Simulation summary

When Ir2NiGa (P4/mmm) is calculated with r2SCAN, the magnetic moment is 0.00 μB/atom.

When the vanadium molybdenum oxide V3MoO6 (R3) is calculated with r2SCAN+U, the magnetic moment is 0.00 μB/atom.

When Cs3Pa3US8 (R-3m) is calculated with r2SCAN+rVV10, the magnetic moment is 0.00 μB/atom.

We ran r2SCAN on the yttrium aluminum germanide Y3AlGe2 (Pnma) and found that its magnetic moment is 0.08 μB/atom.